Simulation summary

hexagonal iron antimonide (FeSb) (P63/mmc) (↑↓↑↓ spin stacking of (10-10) planes) was studied in DFT-PBEsol, where its density equals 8.711 g/cm3 and its mean NN distance equals 2.547 angstrom. In the lab, FeSb (hexagonal, P63/mmc) shows a density of 8.05 g/cm³ (X-ray diffraction). Within DFT-PBEsol, tetragonal Sr2CoAg intermetallic (P4/mmm) is found to have a density of 5.617 g/cm3, a mean NN distance of 3.158 angstrom, a unit-cell edge length a of 3.650 angstrom, a unit-cell edge length c of 7.588 angstrom and an average of the 13 shortest interatomic distances from the Sr site of 3.363 angstrom. hexagonal tin oxide (SnO2) (P6222) was studied in DFT-PBE, where its density equals 3.583 g/cm3, its mean NN distance equals 1.951 angstrom, its unit-cell edge length a equals 6.033 angstrom, its unit-cell edge length c equals 6.648 angstrom and its average of the 4 shortest interatomic distances from the Sn site equals 1.951 angstrom. When SnO2 (tetragonal, P42/mnm) is measured, the density is 7 g/cm³. Within DFT-PBE, hcp Rh (P63/mmc) is found to have a density of 12.10 g/cm3, a mean NN distance of 2.700 angstrom, a unit-cell edge length a of 2.726 angstrom, a unit-cell edge length c of 4.388 angstrom and an average of the 12 shortest interatomic distances from the Rh site of 2.713 angstrom. Experiment gives Rh (fcc, Fm-3m) a density of 12.4 g/cm³ (298 K). Within DFT-PBE, rhombohedral TiCuAl2 intermetallic (R3m) is found to have a density of 4.470 g/cm3, a mean NN distance of 2.698 angstrom, a unit-cell edge length a of 2.815 angstrom, a unit-cell edge length c of 26.85 angstrom and an average of the 12 shortest interatomic distances from the Ti site of 2.806 angstrom. CuSiSb2 (P4/mmm) was studied in DFT-PBEsol, where its density equals 7.145 g/cm3, its mean NN distance equals 2.917 angstrom, its unit-cell edge length a equals 3.267 angstrom, its unit-cell edge length c equals 7.300 angstrom and its average of the 14 shortest interatomic distances from the Cu site equals 3.106 angstrom. tetragonal PtFe3 intermetallic (P4/mmm) was studied in DFT-PBEsol, where its density equals 12.16 g/cm3, its mean NN distance equals 2.483 angstrom, its unit-cell edge length a equals 2.876 angstrom, its unit-cell edge length c equals 5.985 angstrom and its average of the 8 shortest interatomic distances from the Pt site equals 2.618 angstrom. monoclinic ordered Cd0.75Zn0.25S (Cm) was studied in DFT-PBE, where its density equals 4.523 g/cm3, its mean NN distance equals 2.469 angstrom, its unit-cell edge length a equals 15.17 angstrom, its unit-cell edge length b equals 4.087 angstrom, its unit-cell edge length c equals 14.22 angstrom and its lattice angle β of the conventional cell equals 117.9 °. Within DFT-PBE, rhombohedral yttrium scandium oxide (YScO3) (R3c) is found to have a density of 4.600 g/cm3, a mean NN distance of 2.112 angstrom, a unit-cell edge length a of 5.591 angstrom, a unit-cell edge length c of 14.55 angstrom and an average of the 6 shortest interatomic distances from the Y site of 2.303 angstrom. Experimentally, YScO3 (perovskite, Pnma) has a density of 4.931 g/cm³ (from unit-cell volume). Within DFT-PBE, tetragonal scandium niobium oxide (ScNbO4) (P-4m2) is found to have a density of 5.156 g/cm3, a mean NN distance of 2.013 angstrom, a unit-cell edge length a of 3.515 angstrom, a unit-cell edge length c of 5.262 angstrom and an average of the 4 shortest interatomic distances from the Sc site of 2.053 angstrom. trigonal niobium molybdenum nitride (NbMoN) (P3m1) was studied in DFT-PBEsol, where its density equals 8.791 g/cm3, its mean NN distance equals 2.110 angstrom, its unit-cell edge length a equals 3.090 angstrom, its unit-cell edge length c equals 4.634 angstrom and its average of the 3 shortest interatomic distances from the Nb site equals 2.138 angstrom. La3ScO6 (Cm) was studied in DFT (LDA), where its density equals 6.281 g/cm3, its mean NN distance equals 2.208 angstrom, its unit-cell edge length a equals 13.17 angstrom, its unit-cell edge length b equals 3.897 angstrom, its unit-cell edge length c equals 6.328 angstrom and its lattice angle β of the conventional cell equals 114.7 °. Within DFT-PBEsol, face-centered tetragonal In is found to have a density of 7.442 g/cm3 and a mean NN distance of 3.278 angstrom. When it is measured, the density is 7.28 g/cm³ (298 K, from structural data). AlB2N2As (Cm) was studied in rVV10, where its density equals 2.892 g/cm3, its mean NN distance equals 1.618 angstrom, its unit-cell edge length a equals 5.341 angstrom, its unit-cell edge length b equals 7.423 angstrom, its unit-cell edge length c equals 4.953 angstrom and its lattice angle β of the conventional cell equals 117.6 °. tetragonal potassium copper iron bromide (K2CuFeBr6) (P4/mmm) was studied in DFT-PBE, where its density equals 3.912 g/cm3, its mean NN distance equals 2.776 angstrom, its unit-cell edge length a equals 5.192 angstrom, its unit-cell edge length c equals 10.66 angstrom and its avg. 1NN shell distance (Br site) equals 2.583 angstrom. Within DFT-PBEsol, FePtB2 (I-4m2) is found to have a density of 12.33 g/cm3, a mean NN distance of 2.005 angstrom, a unit-cell edge length a of 3.121 angstrom, a unit-cell edge length c of 15.07 angstrom and an average of the 7 shortest interatomic distances from the Pt site of 2.334 angstrom.